Calculated properties

Sr2DyMoO6 (space group P2_1/c, #14) was studied in hybrid DFT (HSE06) (remark: 4f moments left out; the magnetic order is undecided), where its net magnetic moment μ equals 0.10 μB/atom.